## Zr4AuGa (P4/mcc)
PET-OMat-S (machine-learned potential) results
enthalpy of formation: -0.41 eV per atom

## Zn2NiPt6 (Fmmm, #69), neutral Pt monovacancy (next to 2 Ni, 8 Pt and 2 Zn), 27-atom simulation cell
DFT-r2SCAN results
mean radial shift ⟨Δr⟩ of the defect's first neighbours (negative if inward): -0.055 Å
maximum change in position of a host atom: 0.092 Å

## MoTa7 (C2/m, #12), Nb-on-Ta substitution (next to 8 Ta), 1 out of 28
DFT-HSE06 results
DOS near E_F (about ±0.4 eV): 0.970 states/eV per atom

## CoAsS (P2_13, #198)
DSH results
calculated band gap: 1.97 eV
measured: CoAsS (cobaltite, Pca21): band gap = 0.5 eV

## PtV2S6 (C2/m)
PBEsol+DMFT results
maximum long-time d-shell magnetic moment in the paramagnetic phase: 0.050 μB
largest instantaneous d-electron local moment: 1.750 μB
mass enhancement factor: 1.065

## Al3Ga2PAs4 (Imm2, #44), (010) surface plane, 8.0 Å thin film
DFT-HSE06 results
IP: 5.73 eV

## HgAg2GeSe2Te2 (Fmm2, #42), (110) surface plane, 12.3 Å thin film
DFT-HSE06 results
remark: doubtful: the cells may differ in a second way, such as a distortion that only some of them made, so their differences needn't come from the stated change
IP: 6.02 eV

## WGeAs (C2/m), (110) surface, 12.1 Å film
DFT-r2SCAN results
mean nearest-neighbour (NN) spacing: 2.549 Å
slab thickness between the outermost nuclei: 11.09 Å
smallest interatomic separation: 2.434 Å

## BiNiAu (F-43m, #216), neutral Bi monovacancy, 24-atom simulation cell
DFT (LDA) results
DOS near E_F (about ±0.4 eV): 0.637 states/eV per atom

## GaIrCa2O6 (C2/m, #12), Ge-on-Ga substitution, 1 out of 4
DFT-PBEsol results
DOS near E_F (about ±0.4 eV): 0.477 states/eV per atom
spin polarization P close to the Fermi level: -27.76 %
net spin magnetisation per cell: 5.8 μB
largest on-site spin moment: 0.665 μB

## h-W2N3, Cr-on-W substitution, 1 out of 16
rVV10 results
DOS near E_F (about ±0.4 eV): 0.433 states/eV per atom

## Al2GaAg3 (Pmmn, #59), neutral H interstitial defect, vs. pure elements, 24 atoms/cell
mBEEF results
remark: doubtful: it includes the strain energy of another functional's geometry
formation energy E_f: 1.02 eV